Simulation summary

Hg3SeTe2 (P3m1)
functional: r2SCAN meta-GGA
heat of formation: -0.20 eV/atom

Zr3Ta3Sb2 (Pmm2, No. 25)
functional: r2SCAN meta-GGA
remark: doubtful: it includes the strain energy of another functional's geometry
heat of formation: -0.24 eV/atom